Calculated properties

crystal & symmetry & system & functional & remark & hole effective mass (harmonic mean over directions) [m_e] \\
\hline
Ga$_6$P$_5$As & C222 & - & DFT-LDA & - & 0.179 \\
YF$_3$ & Fm$\bar{3}$m & - & DFT-LDA & - & 2.181 \\
ZrGe$_2$O$_6$ & C222 & - & DFT (PBE) & doubtful & 2.843 \\
BiSbTe3 & - & sheet, +3% biaxial strain in its plane & PBE+D3(BJ) & doubtful & 0.346 \\